{"formula": "Cu2NiCo4", "sg": "#160", "case": "(11-20) surface, 6.1 Å film", "xc": "GGA-PBEsol", "total magnetic moment per atom [μB per atom]": 1.10}
{"formula": "AuPt2Fe", "sg": "#166", "xc": "HSE12s", "remark": "doubtful: the run may have ended in a false, metastable or unconverged electronic or spin state", "total magnetic moment per atom [μB per atom]": 1.05}
{"formula": "CrInO3", "sg": "#148", "case": "(0001) surface, 9.4 Å film", "xc": "GGA-PBEsol", "total magnetic moment per atom [μB per atom]": 0.60}
{"formula": "EuIrSn2", "sg": "Cmcm", "xc": "r²SCAN", "total magnetic moment per atom [μB per atom]": 1.73}
{"formula": "SrMnGe", "sg": "P4/nmm", "case": "(100) surface, 9.9 Å film", "xc": "GGA-PBEsol", "total magnetic moment per atom [μB per atom]": 0.78}
{"formula": "Mn3FeB2C2", "sg": "Pm", "xc": "GGA-PBEsol", "total magnetic moment per atom [μB per atom]": 0.70}
{"formula": "Co2Fe8Si", "sg": "#12", "xc": "HISS", "total magnetic moment per atom [μB per atom]": 2.38}
{"formula": "AgCo", "sg": "#156", "case": "(11-20) surface, 5.4 Å film", "xc": "HSE", "remark": "doubtful: the cells may be in different spin or electronic states, so their differences needn't come from the stated change", "total magnetic moment per atom [μB per atom]": 1.02}
{"formula": "Cu2NiCo", "sg": "#156", "case": "(11-20) surface, 6.2 Å film", "xc": "r²SCAN", "total magnetic moment per atom [μB per atom]": 0.66}
{"formula": "Co5ZrHf4", "sg": "#123", "case": "(110) surface, 8.8 Å film", "xc": "GGA-PBEsol", "remark": "doubtful", "total magnetic moment per atom [μB per atom]": 0.00}
{"formula": "VNb2S6", "sg": "#162", "xc": "rVV10", "total magnetic moment per atom [μB per atom]": 0.16}
{"formula": "CoAg3Cu2", "sg": "C2/m", "xc": "HSE12", "total magnetic moment per atom [μB per atom]": 0.32}
{"formula": "Pd2Pt3Fe5", "sg": "#123", "xc": "HSE", "total magnetic moment per atom [μB per atom]": 1.81}
{"formula": "VHfCr2N4", "sg": "#160", "case": "(11-20) surface, 7.6 Å film", "xc": "GGA-PBEsol", "remark": "doubtful", "total magnetic moment per atom [μB per atom]": 0.21}
{"formula": "Cs2InCrI3Cl3", "sg": "Fmm2", "xc": "GGA-PBEsol", "total magnetic moment per atom [μB per atom]": 0.30}
{"formula": "Co3W", "sg": "#139", "case": "(100) surface, 7.1 Å film", "xc": "r²SCAN", "remark": "doubtful", "total magnetic moment per atom [μB per atom]": 0.76}